Q: What does optPBE-vdW give for Tl2SBr3Cl3 [Fmm2] (remark: doubtful: the cell and its end members may not have kept one structure)?
A: The formation energy referenced to the Fm-3m phases of Tl2SCl6 and Tl2SBr6 is 3.237 meV atom⁻¹.